Simulation summary

compound, space group, functional, computed maximum gap around the Fermi energy [eV], computed HOMO-LUMO energy gap ΔE_HL [eV], experimental value
α-AgGaO2, R-3m, SCAN+rVV10, 0.989, 0.989, "band gap = 2.38 eV (α, delafossite)"